| Formula | Space group | Case | Theory | Remark | Result |
|---|---|---|---|---|---|
| 4H-silicon carbide | - | Si-site Al paired with a vacant C site (Al_Si–Va_C), 4H polytype, charge -1, on the C site with 4 Si at 1.88 to 1.90 Å and the Si site with 4 C at 1.88 to 1.89 Å, atom: C with 3 Si at 1.84 to 1.86 Å and 1 Al at 1.97 Å, 2.0 Å from the defect | r²SCAN ΔSCF | such values missed their lab check; the ground state's spin is unsure | C 1s binding energy shift with respect to the corresponding site in the pristine bulk -0.99 eV; ΔEB(C 1s) relative to the perfect-crystal C site average -1.01 eV; C 1s initial-state CLS vs. the equivalent site in defect-free bulk -0.93 eV; ΔEB(C 1s) due to final-state effects (vs. the same site in the pristine host) -0.06 eV |
| alpha-germanium selenide | Pnma, #62 | Pd at an interstitial site (Pdᵢ) | r²SCAN+rVV10 with HSE06 band edges | a lower state may be missing; less sure for a partly filled d or f shell; a charge may not be stable | E(2+/+) - E_VBM 0.20 eV; E_CBM - E(2+/+) 1.16 eV; E(+/0) - E_VBM 0.34 eV; donor ionization energy (+/0) 1.02 eV |
| gaseous SnMe3(NSi2H6) | - | name: (disilylamido)trimethyltin | G0W0@ωB97X-D3(BJ)//ωB97X-D3(BJ) | not checked against measurements | negative of the energy of occupied level 2 relative to vacuum, counted from the highest, degenerate levels grouped 10.5 eV; negative of the energy of occupied level 3 relative to vacuum, counted from the highest, degenerate levels grouped 10.7 eV; negative of the energy of occupied level 4 relative to vacuum, counted from the highest, degenerate levels grouped 11.1 eV; negative of the energy of occupied level 5 relative to vacuum, counted from the highest, degenerate levels grouped 11.9 eV; negative of the energy of occupied level 6 relative to vacuum, counted from the highest, degenerate levels grouped 12.2 eV; negative of the energy of occupied level 7 relative to vacuum, counted from the highest, degenerate levels grouped 12.9 eV |
| cubic diamond (carbon) | - | Re at a substitutional site (Re_C), N↑ − N↓ equivalent to 2 μB at q = +1 and 1 μB at q = 0 | HISS | such values missed their lab check | vertical luminescence energy for conduction-band electron capture, initial defect charge +1 4.06 eV; Franck-Condon photoionization energy for electron release from charge 0 4.13 eV; vertical emission energy for radiative capture of a hole by the defect in charge state 0 1.89 eV; vertical optical ionization energy, hole to the valence band, initial charge state +1 1.96 eV |
| amorphous In-Ga-Zn-O (In:Ga:Zn = 4:1:1) | - | O atom (bonded to 4 In; 3.49 Å from the defect) at interstitial H (charge -1; as a hydroxyl; nearest metals Zn at 2.5 Å, In at 2.5 Å, In at 2.7 Å, In at 2.8 Å and In at 3.0 Å) | LAK on r²SCAN geometries | such values missed their lab check; a learned potential made the glass; metals trap two of the electrons, and in HSE06 such forms are almost never as stable as charge +1; includes a lasting rearrangement of the glass | ¹⁷O C_Q 2.76 MHz |
| gaseous GaMe3(thf) | - | name: trimethyl(tetrahydrofuran)gallium | ωB97M-V//ωB97X-D3(BJ) | not checked against measurements | first vertical ionization energy 8.75 eV; IE_ad 7.61 eV |
| Co2Si | Pnma | randomly placed Co atoms on Si sites, 3.1 per 100 lattice sites, or 9% of the Si sites, begun with parallel moments | PBEsol | - | typical Si–Si nearest-neighbor distance 3.02 angstrom; typical distance d(Si–Co) to the closest Co atom 2.27 angstrom; typical Co–Co nearest-neighbor distance 2.43 angstrom |
| distorted form of the adsorbate-free c-TaN(100) surface | - | surface Ta atom (bonded to 5 N, and to Si of the adsorbate; 0.6 Å below the adsorbate-free surface's top heavy atom) beside intact adsorbed SiCl4, 0.65 nm⁻² coverage | PBEsol ΔSCF on r²SCAN+rVV10 geometries | its lab check passed, but had no case like this; the thin slab distorts; the surface is metastable, as it has a lower form; partly dissociated, with a bond stretched by over 18%; the slab is probably too thin, so it may be 0.4 eV off; at best metastable, as a reacted form is lower | Ta 4f7/2 binding energy shift relative to the substrate peak -0.20 eV |
| Hf substituting for W in amorphous Ta₄₀W₃₅Si₂₅ | - | averaged over sites | PBEsol on r²SCAN geometries | not checked against measurements; a learned potential made the glass; only 1 site gave a value; sites were chosen for an easy hop of the host's atom | binding energy of the solute–V_W pair at neighbouring sites (positive = bound) -0.27 eV; migration barrier into a neighboring W vacancy 1.84 eV; vacancy-hop activation energy relative to W self-diffusion (migration barrier difference minus binding energy) -0.62 eV |
| O₂* → 2 O* on MeCp-precovered Rh(211) (1.7 MeCp nm⁻²) | - | slab cell with a surface area of 1.78 nm² | r²SCAN+rVV10//rev-vdW-DF2 | not checked against measurements; the layer rearranges into a lower form than its reference; it may split as it lands; the layer has a lower arrangement that the search missed; the slab's lower magnetic state isn't used | ΔEr (each adsorbed species calculated separately) -2.53 eV |
| SiH3(NMe2) adsorbed on bare Re(0001) | - | coverage 0.95 per nm², intact | rev-vdW-DF2 | the same calculation in r2SCAN+rVV10 missed its lab check | Ead (negative values indicate attraction to the surface) -3.17 eV |
| non-crystalline Ga-Zn oxide of metal composition Ga:Zn = 2:1 | - | O atom (bonded to 2 Ga and 1 Zn; 3.07 Å from the defect) at an O vacancy holding one H (charge -1; as H on metal; the missing O was bonded to 3 Ga; nearest metals Ga at 1.6 Å, Ga at 1.7 Å, Ga at 2.2 Å, Zn at 3.3 Å and Ga at 3.5 Å) | LAK on r²SCAN geometries | such values missed their lab check; a learned potential made the glass; metals trap two of the electrons | ¹⁷O C_Q 4.27 MHz |